Calculated properties

## amorphous SiO₂ with 4.1 OH per 100 Å² of surface, reaction C5H15N2OSi* + H* → C5H16N2OSi at a full inhibitor layer of tris(dimethylamino)(methyl)silane (bound by SiMe(NMe2)3 + H* → SiC5H15N2* + C2H7N; 1.4 per nm²), supercell area of 1.45 nm²
transition-state theory on r2SCAN+rVV10 results
remark: this method missed its lab check on layers' densities and losses; no saddle was found; one patch of a glass that a learned potential made; the slab has a lower form; with estimated vibrations
log10(r_net / s⁻¹) per site at 150 °C, competing reactions neglected: -39.4
log10(r_net / s⁻¹) per site at 250 °C, competing reactions neglected: -28.1
log10(r_net / s⁻¹) per site at 350 °C, competing reactions neglected: -20.4
log10(r_net / s⁻¹) per site at 450 °C, competing reactions neglected: -14.8

## amorphous InGaZnO₄ with a low mass density of 5.53 g cm⁻³, Ga atom (bonded to 4 O; 3.67 Å from the defect) at an O vacancy (charge 0; the missing O was bonded to 1 In, 2 Ga and 1 Zn; nearest metals Zn at 1.5 Å, Ga at 1.7 Å, Ga at 2.3 Å, In at 2.4 Å and Ga at 3.7 Å)
r2SCAN meta-GGA results
remark: such values missed their lab check; a learned potential made the glass
⁷¹Ga C_Q: -19.1 MHz
asymmetry parameter of the nuclear quadrupole interaction: 0.87

## AlN(10-10), with one OH on each top Al and one H on each top N, after replacing 1.1 OH per nm² by Cl, 0.93 nm² cell
RPBE//r2SCAN+rVV10 results
remark: the starting surface has a lower form
ΔV_vac relative to the unmodified surface, referenced to the bulk-like potential in the slab interior: 0.33 eV

## symmetric tilt boundary on the (11-23) plane of hcp ruthenium, rotation axis [1-100]
PBEsol + Landauer transport results
remark: the same calculation in r2SCAN missed its lab check
resistance–area product (RA): 0.647 fΩ m²
mean reflection coefficient for electrons: 52.8 %
specific Landauer conductance (per unit area): 0.8167 ×10¹⁵ S/m²